compound	symmetry	system	theory	remark	result	experiment
GaIn3N4	Cm	In self-interstitial (In_i)	r2SCAN with HSE06 band edges	further charges may be stable	(+3/+2) CTL above the VBM 0.94 eV; (+3/+2) CTL below the CBM 0.06 eV; (+2/+1) CTL above the VBM 0.98 eV; (+2/+1) CTL below the CBM 0.03 eV; (+1/0) CTL above the VBM 1.00 eV; (+1/0) CTL below the CBM 0.01 eV	-
β-silicon nitride	-	B–Hf complex (BSi–HfSi)	r2SCAN meta-GGA	-	pairing energy ((B_Si-Hf_Si)× from B_Si× + Hf_Si×, positive if bound) 0.46 eV; pairing energy ((B_Si-Hf_Si)′ from B_Si′ + Hf_Si×, positive if bound) 0.38 eV	-
Bi2O11Te4	P2_1/c	-	r2SCAN meta-GGA	-	energy above the convex hull 0.0 meV atom⁻¹; cohesive energy Ec 3.81 eV per atom; theoretical density 6.90 g/cc; formation energy with SOC -1.099 eV per atom	Bi2O11Te4 (chekhovichite, P21): density 6.88 g/cm³ (measured specific gravity)
Ca2O10Si2SnTi	P-1	La incorporated on the Ca sublattice (LaCa)	HSE06 hybrid DFT	further charges may be stable	(+1/0) CTL above the VBM 3.99 eV; (+1/0) CTL below the CBM 1.05 eV	-